Computed values

At the MACE-MPA-0 (machine-learned potential) level, the (010) face of monoclinic KO₃Cl (5.6 Å thick) shows a surface formation energy of 0.27 J m-2.